DFT results

r2SCAN+rVV10 gives the etch step *InCl + Cl2(g) → *InCl-Cl + Cl (on 1 As), where Cl is shared with In (Cl2 splitting its Cl-Cl bond; once the site has reacted with 1 Cl2) on bare InAs(110) (1.57 nm² cell) (remark: the saddle covers only a later part of the step) a In-Cl distance at the transition state (a bond that the reaction forms) of 3.00 Å, a Cl-Cl distance at the transition state (a bond that the reaction breaks) of 3.40 Å and a lower bound on the transition state's imaginary frequency of 52 cm-1.